We ran r²SCAN on HSE06 geometries on interstitial Fe next to interstitial H in diamond cubic Si (space group Fd-3m) (charge 0, spin 3/2, about Cs symmetry, nucleus: Si with 4 Si at 2.34 to 2.35 Å, 4.83 Å from the atom with the most spin) and found that its spin density integrated over the atom's Voronoi cell is 0.038 electrons.
We ran DD-PBE0 on HSE06 geometries on the P_C–V_C center in 4H-carborundum (4H polytype, charge 0, spin 1/2, on the hexagonal site of C and the quasi-cubic site of C, about Cs symmetry, nucleus: Si with 3 C at 1.90 to 1.92 Å, with the most spin, mean of 2 alike) (remark: this charge is never the stable one) and found that its spin density integrated over the atom's Voronoi cell is 0.222 electrons.